DFT-r2SCAN gives Bi at the Cu(111)/TaN(0001) coincidence interface with Ta-terminated WC-type TaN (substituting on the most compressed Cu site, one solute atom per 0.66 nm², matched at 4:3 surface cells, rotated by 30°, TaN strained by -0.6% and -0.6%) (remark: not checked against measurements; an idealized interface, with no sites tried inside the TaN) an energy of the segregated solute minus that of the solute on a substitutional site in bulk Cu of -0.04 eV. r²SCAN+rVV10 predicts that w-ZnO:Mg with Mg at 25% of cation sites, filling adjacent (0001) cation layers successively (single-domain configuration, supercell of Zn₃₆Mg₁₂O₄₈, σ_ij = 0 for all components) (remark: not checked against measurements) has an elastic constant C11 of 210 GPa, an elastic constant C12 of 127 GPa, an elastic constant C13 of 111 GPa, an elastic constant C33 of 203 GPa and an elastic constant C44 of 41 GPa. DFT-r2SCAN gives a Zn atom (bonded to 4 O; 3.66 Å from the defect) at interstitial H (charge -1; as H on metal; nearest metals Zn at 1.8 Å, In at 1.9 Å, Zn at 2.4 Å, In at 3.3 Å and Zn at 3.4 Å) in amorphous In-Ga-Zn oxide (In:Ga:Zn = 2:1:2) (remark: not checked against measurements; a learned potential made the glass; usually not the lowest form at this charge; without the cell's charged background, about 0.2 eV higher per unit of positive charge; with the core hole its sign may differ) a Zn 1s BE shift (initial state only) vs. mean Zn BE of the defect-free film of 0.01 eV and a change in the atom's initial-state Zn 1s binding energy on introducing the defect of -0.02 eV. r²SCAN-D4//ωB97X-D3(BJ) gives the gas-phase dissociative electron attachment e⁻ + SnHMe2 → SnHMe + CH3⁻ (remark: not checked against measurements) a thermochemical threshold at 0 K of 1.80 eV. harmonic transition-state theory on optB88-vdW//rev-vdW-DF2 predicts that the surface reaction SiH₃N(C(CH₃)(NCH₃))(CH₃)(ads) → SiH₂N(C(CH₃)(NCH₃))(CH₃)(ads) + H(ads) on CoSi(100) (Co/Si termination) (remark: the same calculation in rev-vdW-DF2 missed its lab check on barriers; it probably has a faster way to split) has a base-10 logarithm of the forward reaction rate constant in s⁻¹ at 200 °C of 12.8, a base-10 logarithm of the forward reaction rate constant in s⁻¹ at 300 °C of 12.9, a base-10 logarithm of the forward reaction rate constant in s⁻¹ at 400 °C of 13.0, a 300 °C reverse rate constant per site at unit coverages, log10(k/s⁻¹) of 10.9 and a common logarithm of the reaction probability per molecule striking the surface from the gas at 300 °C of 0.0. r²SCAN+rVV10 predicts that the band of the twist of GeH2 bonded to two Si (mixed with the wag of GeH2 bonded to two Si; one mode per cell) at the reacting site before the step Cl* + H* → HCl(g) (with both atoms from the first of two neighbouring top atoms that aren't dimerised (SiH-Cl and GeH-H); each site atom also has an outer H) on Si(001)-(2×1):H surface (termination intact outside the sites involved) (2.4 nm² surface cell) (remark: not checked against measurements; this method's intensities are noisy on Si and Ge, and weak ones by twofold or more) has an integrated IR absorption intensity per cell, polarised along the surface normal of 0.0 km/mol. r²SCAN+rVV10 predicts that a freestanding nanosheet of polar Pmn2_1-phase HfO₂ with (110) faces and 5 cation layers (Miller indices referred to a 3.4 × 5.1 × 3.8 Å cell, under -3% biaxial strain, clean surfaces) (remark: not checked against measurements) has an average bond length d_avg of surface O coordinated to 2 metal atoms of 2.03 Å, an average Bader charge on surface O atoms bonded to 2 cations of -1.29 e, an average bond length d_avg of surface O coordinated to 3 metal atoms of 2.12 Å, an average Bader charge on surface O atoms bonded to 3 cations of -1.33 e, an average bond length d_avg of surface O coordinated to 4 metal atoms of 2.18 Å and an average Bader charge on surface O atoms bonded to 4 cations of -1.33 e. transition-state theory on HSE06-D3(BJ)//r²SCAN+rVV10 gives the reaction SiCl2(g) + CH3* → CH2(SiHCl2)* (insertion in a surface bond) at a surface C atom on otherwise H-covered 4H-SiC(0001̄) (neighbouring C capped by H, 0.98 nm² simulation cell) (remark: not checked against measurements) a log₁₀ of the rate of crossing the barrier from the gas, per free site, in s⁻¹, at p = 1 Torr and T = 1100 °C of -3.4, a log₁₀ of the rate of crossing the barrier from the gas, per free site, in s⁻¹, at p = 1 Torr and T = 1350 °C of -2.5, a log₁₀ of the rate of crossing the barrier from the gas, per free site, in s⁻¹, at p = 1 Torr and T = 1600 °C of -1.8, a log10(k/s⁻¹) from the adsorbed state at 1100 °C of 5.5 and a log10(k/s⁻¹) from the adsorbed state at 1350 °C of 6.6.